HfZrN2 in P63/mmc (spin-orbit: if heavy) was studied in Eliashberg theory (on r2SCAN's linear response, with PBEsol's spin-orbit correction), where its superconducting temperature by isotropic Eliashberg theory equals 0.0 K, its superconducting temperature by anisotropic Eliashberg theory in r2SCAN, with any correction for spin-orbit coupling equals 0.0 K, its electron-phonon coupling λ equals 0.29, its logarithmic mean energy of the phonons that couple in r2SCAN, with any correction for spin-orbit coupling equals 29.9 meV, its Sommerfeld coefficient γ in r2SCAN, with any correction for spin-orbit coupling equals 1.76 mJ/(mol K²) and its product of λ and the phonons' mean square energy in r2SCAN, with any correction for spin-orbit coupling equals 488 meV².